Calculated properties

Within DFT-PBEsol, randomly distributed substitutional Ge on W sites in W (space group Im-3m) (N_defects/N_sites = 6.0/100) is found to have a typical Ge–Ge nearest-neighbor distance of 3.31 angstrom, a typical interatomic distance from germanium to the closest tungsten atom of 2.71 angstrom and a typical W–W nearest-neighbor distance of 2.70 angstrom. Randomly placed Ge atoms on Al sites in CuAl2 (space group I4/mcm) (11.9 per 100 lattice sites, or 18% of the Al sites) was studied in DFT-PBEsol, where its typical Ge–Ge nearest-neighbor distance equals 3.13 angstrom, its typical interatomic distance from germanium to the closest copper atom equals 2.55 angstrom, its typical interatomic distance from germanium to the closest aluminum atom equals 2.63 angstrom, its typical Cu–Cu nearest-neighbor distance equals 2.44 angstrom, its typical interatomic distance from copper to the closest aluminum atom equals 2.54 angstrom and its typical Al–Al nearest-neighbor distance equals 2.72 angstrom.